Simulation summary

## tetragonal BaW$_2$P$_2$ [I4/mmm, #139]
r2SCAN, from the optical spectrum results
plasma frequency ω$_p$ of the free electrons: 3.00 eV

## rhombohedral TlBa$_2$TeO$_6$ [R-3, #148]
r2SCAN, from the optical spectrum results
plasma frequency ω$_p$ of the free electrons: 1.67 eV

## cubic PtZnSn [F-43m, #216], wavelength: 633, thickness: 10
PBEsol, from the optical spectrum results
plasma frequency ω$_p$ of the free electrons: 7.94 eV

## orthorhombic Sr$_2$Cu$_3$O$_5$ [Immm, #71]
r2SCAN, from the optical spectrum results
plasma frequency ω$_p$ of the free electrons: 3.33 eV

## Heusler LiPd$_2$Ga, wavelength: 633, thickness: 10
PBEsol, from the optical spectrum results
plasma frequency ω$_p$ of the free electrons: 6.81 eV

## cubic CaMg$_2$ [Fd-3m, #227]
r2SCAN, from the optical spectrum results
plasma frequency ω$_p$ of the free electrons: 5.26 eV

## PtAlSi [F-43m], wavelength: 633, thickness: 10
PBEsol, from the optical spectrum results
plasma frequency ω$_p$ of the free electrons: 7.11 eV

## tetragonal CaMgCd [P4/nmm, #129]
r2SCAN, from the optical spectrum results
plasma frequency ω$_p$ of the free electrons: 5.55 eV

## orthorhombic NaBaNiGa [Cmcm, #63], wavelength: 633, thickness: 10
r2SCAN, from the optical spectrum results
plasma frequency ω$_p$ of the free electrons: 2.45 eV

## cubic Zr$_4$CN$_3$ [Pm-3m, #221]
r2SCAN, from the optical spectrum results
plasma frequency ω$_p$ of the free electrons: 7.06 eV

## ThCr2Si2-type KNi2Se2 [I4/mmm]
r2SCAN, from the optical spectrum results
plasma frequency ω$_p$ of the free electrons: 2.51 eV

## orthorhombic NaBe$_2$As$_2$ [Pnma, #62]
r2SCAN+rVV10, from the optical spectrum results
plasma frequency ω$_p$ of the free electrons: 3.50 eV